Simulation summary

formula; system; theory; remark; Al 2p3/2 CLS relative to the substrate component [eV]; initial-state part of BE(Al 2p3/2) − BE(substrate Al 2p3/2) [eV]; Al 2p3/2 XPS shift due to final-state effects, measured from the substrate's own peak [eV]
amorphous Al2O3 surface at a coverage of 7.2 F atoms per nm²; "surface Al atom (bonded to 3 O, and to F of the adsorbate; 2.8 Å below the adsorbate-free surface's top heavy atom) beside reacted XeF2 (split into Xe (with no bond to the surface) and 2 × F (on Al)), θ = 0.90 nm⁻²"; r²SCAN ΔSCF on r²SCAN+rVV10 geometries; "its lab check passed, but had no case like this; one small patch, and a learned potential made the glass; the surface is metastable, as it has a lower form; other products may be lower"; 1.01; 0.72; 0.29